At the r²SCAN+U level, Cu2MoO5 (Cmce, #64) shows an E_f of -1.3 eV/atom.
At the r²SCAN level, ZrO2 (P4/n, #85) shows an E_f of -3.7 eV/atom. In the lab, ZrO2 (phase not stated) shows a formation enthalpy of -1090 kJ/mol, or -3.78 eV/atom (298 K).
At the r²SCAN+U+rVV10 level, YBiCoO4(O2) (P-1, #2) shows an E_f of -1.8 eV/atom.
At the r²SCAN level, NaAgCuAuS2 (P21/c, #14) shows an E_f of -0.5 eV/atom.
At the r²SCAN level, Ca2La3Ge5 (P21/c, #14) shows a cell volume per atom of 26 A^3/atom.
At the r²SCAN+rVV10 level, ScWAs3 (Pnma, #62) shows a mass per unit volume of 8.28 g/cc, a ΔE vs. competing phases of 287 meV per atom, an E_coh of 4.77 eV/atom and an electronic density of states at the Fermi level N(E_F) of 0.50 per eV per atom.
According to r²SCAN+U+rVV10, BiNi2TiO6 (Pnma, #62) has a cell volume per atom of 11 A^3/atom.
According to r²SCAN, PtIn4 (R-3m, #166) has a cell volume per atom of 24 A^3/atom.
At the r²SCAN level, TiMoMnRu3Ga2 (Cmme, #67) shows a calculated bandgap energy of 0.0 eV.
According to r²SCAN, ZrMnAu2 (P63/mmc, #194) has an E_f of -0.4 eV/atom.
At the HSE06 level, WN2 (P-6m2) shows a calculated E_g (direct) of 1.99 eV.
At the r²SCAN+rVV10 level, B3Se (P-3m1, #164) shows a K_0 of 48 GPa.